Computed values

According to an index that was given by hand, Li2AgSb (F-43m, No. 216) (gap: HSE06, wavelength: 365, period: 100, width: 30, height: 150) (remark: with an index that was given by hand) has a WGP transmission T (λ = 365 nm) of 58 %, a n (film, λ = 365 nm) of 4.01 and a 365 nm k value of the film of 2.48.

According to Meep, on r2SCAN, C40 NbSi2 (P6222, No. 180) (gap: HSE06, wavelength: 365, period: 100, width: 30, height: 200) has a WGP transmission T (λ = 365 nm) of 50 %.

According to Meep, on r2SCAN with the gap of HSE06, Co4RuBe20Al4Si (R3m, No. 160) has a WGP transmission T (λ = 365 nm) of 58 %.

At the an index that was given by hand level, half-Heusler TaRuSb (gap: HSE06, wavelength: 365, period: 100, width: 30, height: 150) (remark: with an index that was given by hand) shows a WGP transmission T (λ = 365 nm) of 58 %, a n (film, λ = 365 nm) of 4.02 and a 365 nm k value of the film of 2.49.

According to Meep, on r2SCAN, InGa2AlBi2Sb2 (R3m, No. 160) has a WGP transmission T (λ = 365 nm) of 58 %.

According to Meep, on r2SCAN+rVV10 with the gap of HSE06, MnAlSi (Fdd2, No. 43) has a WGP transmission T (λ = 365 nm) of 58 %.

According to Meep, on r2SCAN with the gap of HSE06, Ca5Al2Sb6 (Pbam, No. 55) (gap: HSE06, wavelength: 365, period: 100, width: 30, height: 200) has a WGP transmission T (λ = 365 nm) of 49 %.